According to r2SCAN+rVV10, CsPd2AuSe4 (space group Cmmm) has a D_calc of 5.92 g/cm³, an energy above the convex hull of competing phases of 49 meV/atom and a cohesive energy per atom of 3.55 eV atom⁻¹. At the PBE level, half-Heusler MnCoSb (space group F-43m) shows a D_calc of 7.94 g/cm³, an energy above the convex hull of competing phases of 23 meV/atom, a cohesive energy per atom of 3.94 eV atom⁻¹ and a D(EF) of 0.60 per eV per atom. At the HSE06 level, sodium bismuth scandium fluoride (Na2Bi2Sc3F17) (space group P-1) shows a calculated band gap of 5.89 eV. At the r2SCAN level, CaOsSiO5 (space group C2/c) shows a D_calc of 5.98 g/cm³ and a cohesive energy per atom of 6.03 eV atom⁻¹.